First-principles data

ordered Hg0.125Cd0.875Te (F-43m) | AMSET without the carriers' screening of phonons (r2SCAN's bands fitted to HSE06's, with spin-orbit coupling) | ratio of POP to total scattering rate for holes in the pristine crystal at T = 600 K: 93 % | best-to-worst-axis S²σ ratio at 600 K from AMSET, at the hole concentration that maximises the best-axis S²σ: 1.0 | p-type PF_max (AMSET, best axis, 600 K): 10.5 μW/(cm K²) | p-type conductivity at p = 10¹⁹ cm⁻³ and 600 K (AMSET): 32 S/cm | hole mobility at p = 10¹⁹ cm⁻³ and 600 K (AMSET): 20 cm²/(V s)
BaAu2SnS4 (I222) | AMSET without the carriers' screening of phonons (r2SCAN's bands fitted to HSE06's, with spin-orbit coupling) | ratio of POP to total scattering rate for holes in the pristine crystal at T = 600 K: 91 % | best-to-worst-axis S²σ ratio at 600 K from AMSET, at the hole concentration that maximises the best-axis S²σ: 2.6 | p-type PF_max (AMSET, best axis, 600 K): 4.4 μW/(cm K²) | p-type conductivity at p = 10¹⁹ cm⁻³ and 600 K (AMSET): 14 S/cm | hole mobility at p = 10¹⁹ cm⁻³ and 600 K (AMSET): 9 cm²/(V s)
Ga2Te5 (I4/m), temperature: 600, carriers: holes, doping: 19 | r²SCAN | ratio of POP to total scattering rate for holes in the pristine crystal at T = 600 K: 87 % | hole POP scattering rate at 600 K (undoped crystal): 132.8 per ps | p-type conductivity at p = 10¹⁹ cm⁻³ and 600 K (AMSET): 30 S/cm | valence-band deformation potential: 1.8 eV | high-frequency dielectric constant used as input to AMSET: 13.1
Au3Cu3Se8Ta2 (C222) | AMSET without the carriers' screening of phonons (r2SCAN's bands fitted to HSE06's, with spin-orbit coupling) | ratio of POP to total scattering rate for holes in the pristine crystal at T = 600 K: 90 % | best-to-worst-axis S²σ ratio at 600 K from AMSET, at the hole concentration that maximises the best-axis S²σ: 4.3 | p-type PF_max (AMSET, best axis, 600 K): 28.1 μW/(cm K²) | p-type conductivity at p = 10¹⁹ cm⁻³ and 600 K (AMSET): 56 S/cm | hole mobility at p = 10¹⁹ cm⁻³ and 600 K (AMSET): 35 cm²/(V s)
Cu2In2S5Zn (Cm) | AMSET without the carriers' screening of phonons (r2SCAN's bands fitted to HSE06's, with spin-orbit coupling) | ratio of POP to total scattering rate for holes in the pristine crystal at T = 600 K: 93 % | best-to-worst-axis S²σ ratio at 600 K from AMSET, at the hole concentration that maximises the best-axis S²σ: 23.7 | p-type PF_max (AMSET, best axis, 600 K): 15.7 μW/(cm K²) | p-type conductivity at p = 10¹⁹ cm⁻³ and 600 K (AMSET): 19 S/cm | hole mobility at p = 10¹⁹ cm⁻³ and 600 K (AMSET): 12 cm²/(V s)
PbSn2GeTe4 (Cm), temperature: 600, bands: hse06, carriers: holes, doping: 19 | AMSET without the carriers' screening of phonons (r2SCAN's bands fitted to HSE06's, with spin-orbit coupling) | ratio of POP to total scattering rate for holes in the pristine crystal at T = 600 K: 71 % | hole POP scattering rate at 600 K (undoped crystal): 51.2 per ps | Seebeck coefficient calculated with AMSET at 600 K and a hole concentration of 10¹⁹ cm⁻³: 357 μV/K
AgAu2CuSi2Te8Zn2 (P2) | AMSET without the carriers' screening of phonons (r2SCAN's bands fitted to HSE06's, with spin-orbit coupling) | ratio of POP to total scattering rate for holes in the pristine crystal at T = 600 K: 96 % | best-to-worst-axis S²σ ratio at 600 K from AMSET, at the hole concentration that maximises the best-axis S²σ: 1.4 | p-type PF_max (AMSET, best axis, 600 K): 19.6 μW/(cm K²) | p-type conductivity at p = 10¹⁹ cm⁻³ and 600 K (AMSET): 91 S/cm | hole mobility at p = 10¹⁹ cm⁻³ and 600 K (AMSET): 57 cm²/(V s)
ordered Mg0.2Cd0.8Se (I-4) | AMSET without the carriers' screening of phonons (r2SCAN's bands fitted to HSE06's, with spin-orbit coupling) | ratio of POP to total scattering rate for holes in the pristine crystal at T = 600 K: 95 % | best-to-worst-axis S²σ ratio at 600 K from AMSET, at the hole concentration that maximises the best-axis S²σ: 1.1 | p-type PF_max (AMSET, best axis, 600 K): 8.4 μW/(cm K²) | p-type conductivity at p = 10¹⁹ cm⁻³ and 600 K (AMSET): 13 S/cm | hole mobility at p = 10¹⁹ cm⁻³ and 600 K (AMSET): 8 cm²/(V s)
AsCuSeTe (P21/c), temperature: 600, bands: hse06, carriers: holes, doping: 19 | AMSET without the carriers' screening of phonons (r2SCAN's bands fitted to HSE06's, with spin-orbit coupling) | ratio of POP to total scattering rate for holes in the pristine crystal at T = 600 K: 76 % | hole POP scattering rate at 600 K (undoped crystal): 27.3 per ps | Seebeck coefficient calculated with AMSET at 600 K and a hole concentration of 10¹⁹ cm⁻³: 311 μV/K
AuInTe4Zn2 (Pmn21) | AMSET without the carriers' screening of phonons (r2SCAN's bands fitted to HSE06's, with spin-orbit coupling) | ratio of POP to total scattering rate for holes in the pristine crystal at T = 600 K: 95 % | best-to-worst-axis S²σ ratio at 600 K from AMSET, at the hole concentration that maximises the best-axis S²σ: 1.2 | p-type PF_max (AMSET, best axis, 600 K): 14.7 μW/(cm K²) | p-type conductivity at p = 10¹⁹ cm⁻³ and 600 K (AMSET): 47 S/cm | hole mobility at p = 10¹⁹ cm⁻³ and 600 K (AMSET): 29 cm²/(V s)
Se4Sn2Zr (Pbam) | AMSET without the carriers' screening of phonons (r2SCAN's bands fitted to HSE06's, with spin-orbit coupling) | ratio of POP to total scattering rate for holes in the pristine crystal at T = 600 K: 95 % | best-to-worst-axis S²σ ratio at 600 K from AMSET, at the hole concentration that maximises the best-axis S²σ: 7.7 | p-type PF_max (AMSET, best axis, 600 K): 13.5 μW/(cm K²) | p-type conductivity at p = 10¹⁹ cm⁻³ and 600 K (AMSET): 15 S/cm | hole mobility at p = 10¹⁹ cm⁻³ and 600 K (AMSET): 10 cm²/(V s)
Ag2HgSiTe4 (Pmn21) | AMSET without the carriers' screening of phonons (r2SCAN's bands fitted to HSE06's, with spin-orbit coupling) | ratio of POP to total scattering rate for holes in the pristine crystal at T = 600 K: 95 % | best-to-worst-axis S²σ ratio at 600 K from AMSET, at the hole concentration that maximises the best-axis S²σ: 2.2 | p-type PF_max (AMSET, best axis, 600 K): 8.9 μW/(cm K²) | p-type conductivity at p = 10¹⁹ cm⁻³ and 600 K (AMSET): 33 S/cm | hole mobility at p = 10¹⁹ cm⁻³ and 600 K (AMSET): 21 cm²/(V s)
Ag2Al2STe3 (C2) | AMSET without the carriers' screening of phonons (r2SCAN's bands fitted to HSE06's, with spin-orbit coupling) | ratio of POP to total scattering rate for holes in the pristine crystal at T = 600 K: 93 % | best-to-worst-axis S²σ ratio at 600 K from AMSET, at the hole concentration that maximises the best-axis S²σ: 4.0 | p-type PF_max (AMSET, best axis, 600 K): 10.5 μW/(cm K²) | p-type conductivity at p = 10¹⁹ cm⁻³ and 600 K (AMSET): 21 S/cm | hole mobility at p = 10¹⁹ cm⁻³ and 600 K (AMSET): 13 cm²/(V s)
MgGe3Te4 (Cm), temperature: 600, bands: hse06, carriers: holes, doping: 19 | AMSET without the carriers' screening of phonons (r2SCAN's bands fitted to HSE06's, with spin-orbit coupling) | ratio of POP to total scattering rate for holes in the pristine crystal at T = 600 K: 84 % | hole POP scattering rate at 600 K (undoped crystal): 45.8 per ps | Seebeck coefficient calculated with AMSET at 600 K and a hole concentration of 10¹⁹ cm⁻³: 234 μV/K
Cd2HgMg3Sb12 (C2), temperature: 600, bands: hse06, carriers: holes, doping: 19 | AMSET without the carriers' screening of phonons (r2SCAN's bands fitted to HSE06's, with spin-orbit coupling) | ratio of POP to total scattering rate for holes in the pristine crystal at T = 600 K: 90 % | hole POP scattering rate at 600 K (undoped crystal): 83.1 per ps | Seebeck coefficient calculated with AMSET at 600 K and a hole concentration of 10¹⁹ cm⁻³: 423 μV/K
NbRe5Te8 (P1), temperature: 600, bands: hse06, carriers: holes, doping: 19 | AMSET without the carriers' screening of phonons (r2SCAN's bands fitted to HSE06's, with spin-orbit coupling) | ratio of POP to total scattering rate for holes in the pristine crystal at T = 600 K: 63 % | hole POP scattering rate at 600 K (undoped crystal): 8.7 per ps | Seebeck coefficient calculated with AMSET at 600 K and a hole concentration of 10¹⁹ cm⁻³: 373 μV/K